Computed values

Q: What does HSE give for the neutral V_Ca defect in CaTa2O6 (calcium metatantalate) (C2/m) (supercell size: 36 atoms)?
A: The calculated max. energy gap near EF is 2.697 eV, the calculated gap between the highest occupied and lowest unoccupied levels is 2.215 eV, the total spin moment ms of the cell is 2 μ_B and the highest spin moment of any atom is 0.610 μ_B.
Experiment gives undoped CaTa2O6 (phase not stated) a band gap of 4.0 eV.

Q: What does r²SCAN give for the Nb_Ti defect in TiCo2Al (P4/mmm) (1 of 8 replaced)?
A: The electronic density of states near the Fermi level (within about 0.4 eV) is 0.338 states/eV per atom, the spin polarization near the Fermi level is 85.22 %, the total spin moment ms of the cell is 9.199 μ_B and the highest spin moment of any atom is 0.923 μ_B.

Q: What does r²SCAN give for TiCoRh (P2/c) (remark: doubtful: it relaxed to a cell whose proportions differ from the given one's by over 8%)?
A: The electronic density of states near the Fermi level (within about 0.4 eV) is 0.684 states/eV per atom, the spin polarization near the Fermi level is -23.38 % and the highest spin moment of any atom is 1.808 μ_B.

Q: What does r²SCAN give for the (100) surface of Zr2Zn3 (Fdd2) (9.3 Å film)?
A: The surface formation energy is 1.8 J m⁻².

Q: What does GGA-PBEsol give for the neutral V_Pt defect (site 1 of 4) in CoPt4Ni3Si8 (Pm) (supercell size: 32 atoms, reference: pure elements)?
A: The formation energy E_f is 2.2 eV.

Task: estimate the HSE result for 4H-germanium.
Answer: calculated max. energy gap near EF 0.709 eV and calculated gap between the highest occupied and lowest unoccupied levels 0.709 eV

Q: What does GGA-PBEsol give for the (1 1 0) surface of Y4NbN5 (I4) (10.6 Å slab)?
A: The work function Φ is 1.8 eV.

Task: estimate the GGA-PBEsol result for the (1 1 0) surface of Cs2HgF6 (Fm-3m) (6.4 Å slab).
Answer: surface formation energy 0.1 J m⁻²